Simulation summary

DFT (r2SCAN) run on trigonal Mg2As2Te2Se3 [P-3m1, #164], temperature: 600, carriers: electrons, doping: 19 finished: μe (AMSET, 600 K, second-best axis) = 47 cm²/Vs, ratio of POP to total scattering rate for electrons in the pristine crystal at T = 600 K = 95 %, electron POP scattering rate at 600 K (undoped crystal) = 126.4 per ps, AMSET carrier mobility at an n-type doping level of 10¹⁹ cm⁻³ and T = 600 K = 31 cm²/Vs, electrical conductivity σ calculated with AMSET for 10¹⁹ cm⁻³ electron doping at 600 K = 50 S/cm, maximum n-type power factor along the best axis at 600 K (AMSET) = 28.7 μW/(cm K²)